First-principles data

Cu6Ni2Ru5Co (Amm2, orthorhombic) / SevenNet-0 (machine-learned potential) / formation energy from the elements 0.19 eV atom⁻¹
Y3Cu2 (Cmmm) / LDA (remark: doubtful: it includes the strain energy of another functional's geometry) / formation energy from the elements -0.14 eV atom⁻¹
ordered CsI1.5Br0.5 (Cm, monoclinic) / HSE06 / formation energy from the elements -1.30 eV atom⁻¹
Ga3Co4CaSrB (C2, monoclinic) / MACE-MPA-0 (machine-learned potential) / formation energy from the elements -0.23 eV atom⁻¹
Mg2Ge2SeS2Te3 (Cm) / GGA-PBEsol / formation energy from the elements -0.36 eV atom⁻¹
Y4TeSe2 (R-3m, rhombohedral) / GGA-PBEsol / formation energy from the elements -1.45 eV atom⁻¹
CaNiSb2 (P4/nmm) / GGA-PBEsol / formation energy from the elements -0.58 eV atom⁻¹
HfTa2Rh3Zn6 (Cmm2) / HSE06 / formation energy from the elements -0.39 eV atom⁻¹
Zn4Sc2YMg (R-3m, rhombohedral) / rev-vdW-DF2 (remark: doubtful: it includes the strain energy of another functional's geometry) / formation energy from the elements -0.33 eV atom⁻¹
Ag2HgSiSe2Te2 (Aem2) / MACE-MPA-0+D3(BJ) (machine-learned potential) / formation energy from the elements -0.13 eV atom⁻¹
GaAgPdPt (P4mm, tetragonal) / r²SCAN+D3(BJ)+SOC / formation energy from the elements -0.44 eV atom⁻¹
ZrPdSb (Pnma) / HSE06 (remark: doubtful: it includes the strain energy of another functional's geometry) / formation energy from the elements -0.95 eV atom⁻¹
Sr3TaNbO8 (R3m) / HSE06 / formation energy from the elements -3.05 eV atom⁻¹
AlBaP2O8 (P-3m1, trigonal) / r²SCAN / formation energy from the elements -2.74 eV atom⁻¹
CuAgCr2Sn2Se8 (Imm2) / GAM / formation energy from the elements -0.24 eV atom⁻¹
Bi5SbTe2S7 (Cm, monoclinic) / rev-vdW-DF2 / formation energy from the elements -0.40 eV atom⁻¹
IrHgCl6 (C2, monoclinic) / rev-vdW-DF2 (remark: doubtful) / formation energy from the elements -0.63 eV atom⁻¹
Zn4Ir4YLa3Ca4 (C2, monoclinic) / optB88-vdW (remark: doubtful: it includes the strain energy of another functional's geometry) / formation energy from the elements -0.53 eV atom⁻¹
Cu2PSe4 (I-42m, tetragonal) / optB86b-vdW (remark: doubtful: it includes the strain energy of another functional's geometry) / formation energy from the elements -0.08 eV atom⁻¹
SnBa4P (P4/mmm, tetragonal) / HSE06 (remark: doubtful: it includes the strain energy of another functional's geometry) / formation energy from the elements -0.79 eV atom⁻¹
CaSr5 (P-62m, hexagonal) / PET-OMAD-S (machine-learned potential) / formation energy from the elements 0.01 eV atom⁻¹
Al12Cu4IrAgPt2 (Cm, monoclinic) / r²SCAN (remark: doubtful: it includes the strain energy of another functional's geometry) / formation energy from the elements -0.50 eV atom⁻¹
CaCoNiGe2 (I-4m2) / r²SCAN+rVV10 (remark: doubtful: it includes the strain energy of another functional's geometry) / formation energy from the elements -0.50 eV atom⁻¹
ordered ZrSi0.25Ge1.75 (Cm, monoclinic) / r²SCAN / formation energy from the elements -0.63 eV atom⁻¹